PtSSe (P-3m1), Ga substituting for Pt, 1 in 8 by rSCAN (remark: doubtful: it includes the strain energy of another functional's geometry) => energy of substitution -0.1 eV
Zr2NiSi3 (Fmmm), Ti substituting for Zr (next to 2 Ni and 10 Si), 1 in 8 by r2SCAN+SOC => D(E) averaged from about 0.4 eV below to about 0.4 eV above EF 0.286 states/eV per atom